{"formula": "(0001)-oriented Bi1 Ca1 O6 Sb1 surface", "sg": "P312", "xc": "r2SCAN+rVV10", "semilocal ionization energy [eV]": 6.14, "CBM depth below vacuum (semi-local functional) [eV]": 3.97}
{"formula": "magnesium mercury telluride (Mg2HgTe3)", "sg": "Pnnm", "case": "Li atom occupying a Mg lattice site (Li_Mg)", "xc": "the study of a defect (r2SCAN+rVV10, against HSE06's band edges)", "dopant defect formation energy with E_F at the centre of the gap [eV]": 0.26}